Within SCAN+rVV10, As1 In1 O4 (I41/a, tetragonal) is found to have a volume of 10.8 Å³/atom.
HfSn2O6 (P-31m) (-1.2% uniaxial strain along [0001]) was studied in GGA-PBEsol, where its volume equals 12.0 Å³/atom.